rhombohedral Ta3Sc2CoBa6O18 (#166), (10-14) surface, spin-restricted by r2SCAN+rVV10 → surface energy γ 1.31 J/m2
monoclinic Sc5GeSe5 (#12), (101) surface by DFT (r2SCAN) → surface energy γ 0.62 J/m2
orthorhombic Mg2NaKH2F4 (#65), (010) surface by r2SCAN+rVV10 → surface energy γ 0.58 J/m2
rhombohedral Tl3SbS3 (#160), (31-42) surface by r2SCAN+rVV10 → surface energy γ 0.34 J/m2
tetragonal Al2Cr3Ge4 (#139), (001) surface by DFT (r2SCAN) → surface energy γ 0.32 J/m2
orthorhombic vanadium disilicide (#68), (101) surface by DFT (r2SCAN) → surface energy γ 2.15 J/m2
orthorhombic WAlO4 (#65), (101) surface by r2SCAN+U (remark: perhaps lowered by a distortion) → surface energy γ 1.54 J/m2
ScZr4Os5 (P4/m), (210) surface by DFT (r2SCAN) → surface energy γ 2.76 J/m2
orthorhombic ordered Sn0.2Ge0.8Se (#62), (001) surface by r2SCAN+rVV10 → surface energy γ 0.34 J/m2
Sc3H2S2 (R-3m), (01-12) surface by DFT (r2SCAN) → surface energy γ 1.31 J/m2
monoclinic Pb3Ba2O8 (#12), (110) surface by DFT (r2SCAN) → surface energy γ 0.72 J/m2
GaAlSb2 (R3m), (11-26) surface by r2SCAN+rVV10 → surface energy γ 0.81 J/m2
rhombohedral Bi7BaRb6O21 (#148), (40-41) surface by DFT (r2SCAN) → surface energy γ 0.88 J/m2
Zn2Mo3O8 (P63mc), (10-12) surface by DFT (r2SCAN) (remark: may be polar) → surface energy γ 1.41 J/m2
tetragonal GaNi14As (#123), (102) surface by DFT (r2SCAN) → surface energy γ 1.99 J/m2
CsIn3Sb2Te2 (I-4m2), (001) surface by r2SCAN+rVV10 (remark: may be polar) → surface energy γ 0.64 J/m2